formula, case, method, remark, result
dissociation of adsorbed SiBr2 into SiBr* and Br* on Si-terminated t-MoSi2(112) (tetragonal), -, harmonic transition-state theory on r2SCAN+rVV10//rev-vdW-DF2, the same calculation in rev-vdW-DF2 missed its lab check on barriers, log10 of the rate constant of the forward reaction in s⁻¹ at 200 °C 10.1; log10 of the rate constant of the forward reaction in s⁻¹ at 300 °C 10.5; log10 of the rate constant of the forward reaction in s⁻¹ at 400 °C 10.7; base-10 logarithm of the reactive sticking coefficient at 300 °C 0.0
reaction Ru(acac)3(g) + 3/2 CH3OH(g) → Ru(s) + 6 C2H4(g) + 3 CO2(g) + 3/2 HCHO(g), acac: acetylacetonate, optB88-vdW//rev-vdW-DF2, "this method missed its lab check, putting depositions too far uphill", "reaction energy (electronic) 4.76 eV; free energy of reaction, ΔG_r, at 200 °C and a partial pressure of 1 bar for each gas -1.79 eV; free energy of reaction, ΔG_r, at 300 °C and a partial pressure of 1 bar for each gas -3.02 eV; free energy of reaction, ΔG_r, at 400 °C and a partial pressure of 1 bar for each gas -4.22 eV"